Simulation summary

Task: estimate the r2SCAN meta-GGA result for triclinic CdHg5Te6 in P1.
Answer: volume 32.5 A^3/atom